Simulation summary

crystal, case, method, remark, O weight at the valence band maximum (VBM), CBM Ti fraction
Ca5Ti4O13 (Ruddlesden-Popper), "stress-free, space group Cmc21", r²SCAN+rVV10, not checked against measurements, 0.95, 0.94